With LDA, we obtain for Ta incorporated on the W sublattice (Ta_W) in tungsten molybdenum nitride (WMo3N4) (#164) (1 out of 4) a density of states within about 0.4 eV of the Fermi level of 0.374 states/eV per atom.
Calculations on LaPt5 intermetallic (#191) with PBEsol yield a density of states within about 0.4 eV of the Fermi level of 0.640 states/eV per atom.
Calculations on hafnium nitride (Hf8N5) (#115) with rev-vdW-DF2 yield a density of states within about 0.4 eV of the Fermi level of 0.455 states/eV per atom.
Calculations on Al substituting for Ni (next to 8 Ni and 4 Si) in Ni6GeSi (P4/mmm) (16.7% Al) with r²SCAN yield a density of states within about 0.4 eV of the Fermi level of 0.594 states/eV per atom.